formula & case & method & remark & result \\
\hline
SiO2(101) (α-cristobalite, 4.9 single silanols/nm²) & band of the O-H stretch of hydrogen-bonded OH bonded to Si (the lower in wavenumber of 2 such; one mode per cell) at the reacting site after the step O-H* + SiMe3(NC4H8) → O-SiMe2(NC4H8)* + CH4, computational cell 1.6 nm² in area & rev-vdW-DF2 & such values missed their lab check in r2SCAN+rVV10; the product may have lower forms & harmonic vibrational wavenumber ν̃ 2181 1/cm \\
a-InGaZnO4 terminated by OH at an areal density of 6.9 nm⁻² & band of the O-H stretch of weakly hydrogen-bonded OH bonded to Ga (one mode per cell) at the reacting site before the step O-H* + AlMe3 → O-AlMe2* + CH4, computational cell 1.2 nm² in area & r2SCAN+rVV10 & such values missed their lab check in r2SCAN+rVV10; one small patch, and a learned potential made the glass & harmonic vibrational wavenumber ν̃ 3688 1/cm; harmonic frequency ω of the deuterated analog (D for H) 2685 1/cm \\